crystal  symmetry  system  theory  remark  result
RuPd2NiGe2  P-4m2  +1% biaxial strain in the (001) plane, other dimensions held  r²SCAN  -  density of states within about 0.2 eV of the Fermi level 0.706 states/eV per atom; energy relative to the unstrained cell 2.844 meV/atom; mean in-plane stress, positive in tension 3.147 GPa
ordered Zr0.5Ti0.5N  P-6m2  +1.5% biaxial strain in the (0001) plane, other dimensions held  r²SCAN  -  density of states within about 0.2 eV of the Fermi level 0.277 states/eV per atom; mean Fermi velocity 4.046 10⁵ m/s; energy relative to the unstrained cell 9.379 meV/atom; mean in-plane stress, positive in tension 9.473 GPa
Pd3NiGe4  Pm  at 5 GPa  RPBE  -  density of states within about 0.2 eV of the Fermi level 0.298 states/eV per atom
MoCoAl4  R-3m  -  GGA-PBEsol  -  density of states within about 0.2 eV of the Fermi level 0.570 states/eV per atom
ordered Cd0.25Zn0.75Te  P3m1  -  optB88-vdW  -  calculated smallest direct gap 0.666 eV
Hg3Zn3SeTe5  P3m1  +0.5% biaxial strain in the (0001) plane  r²SCAN  -  energy relative to the unstrained cell 0.370 meV/atom; mean in-plane stress, positive in tension 0.411 GPa
ordered Hg0.5Zn0.5Se0.25S0.25Te0.5  Pmm2  -  PW91  -  volume 30 Å³/atom
Co5Cu  P-62m  +2.4% uniaxial strain along [1-100]  GGA-PBEsol  -  volume 11 Å³/atom
BaPbTi2O6  Pmm2  -3% biaxial strain in the (100) plane  GGA-PBE  doubtful  electron effective mass 0.82 m_e
In3ScO6  R3  -2% biaxial strain in the (0001) plane  PET-MAD-S 1.6 (machine-learned potential)  -  energy relative to the unstrained cell 11.05 meV/atom; mean in-plane stress, positive in tension -7.125 GPa
SnSiC2  P-4m2  on the lattice of GeSiC2  GGA-PBE  -  mean distance to the nearest neighbour 1.896 Å; mean distance from the Sn site to its 4 nearest neighbours 2.060 Å
HgBr2  -  sheet  GLLB-SC  -  electron effective mass 0.64 m_e